Computed values

compound, space group, case, method, remark, result
HfTi5N5, C2/m, "titanium-site zirconium (site 1 of 3), with 20% zirconium", r2SCAN+SOC, -, "near-Fermi-level density of states (DOS, window half-width ≈ 0.4 eV) 0.424 states/eV per atom"
Sr2Ag2PBi, P3m1, "neutral silver on the bismuth site, 24-atom simulation cell", HSE, -, "near-Fermi-level density of states (DOS, window half-width ≈ 0.4 eV) 0.213 states/eV per atom"
MgYPd2, P4/mmm, -, r2SCAN+SOC, -, "near-Fermi-level density of states (DOS, window half-width ≈ 0.4 eV) 0.393 states/eV per atom"
FeNiGe, P-62m, -, r²SCAN, -, "near-Fermi-level density of states (DOS, window half-width ≈ 0.4 eV) 0.654 states/eV per atom; spin polarization ratio near the Fermi energy -48.45 %; maximum spin magnetic moment on a single atom 2.729 μ_B"
Pt3Ni, P-6m2, "neutral Ni vacancy, 36-atom cell", r²SCAN, "doubtful: the run may have ended in a false, metastable or unconverged electronic or spin state", "near-Fermi-level density of states (DOS, window half-width ≈ 0.4 eV) 1.109 states/eV per atom; spin polarization ratio near the Fermi energy -36.51 %; cell spin magnetic moment 15.89 μ_B; maximum spin magnetic moment on a single atom 1.136 μ_B"
Y5Ru2Au, Fmmm, "gold-site nickel, sublattice concentration 1/4", GGA-PBEsol, -, "near-Fermi-level density of states (DOS, window half-width ≈ 0.4 eV) 0.804 states/eV per atom"
Pt2SnSb3, Pm, "neutral missing platinum atom (next to 5 Sb and 1 Sn), 24-atom simulation cell", DFT-LDA, -, "near-Fermi-level density of states (DOS, window half-width ≈ 0.4 eV) 0.391 states/eV per atom"
MoPt2SiGe2, Pmc21, -, r2SCAN+rVV10+SOC, -, "near-Fermi-level density of states (DOS, window half-width ≈ 0.4 eV) 0.232 states/eV per atom"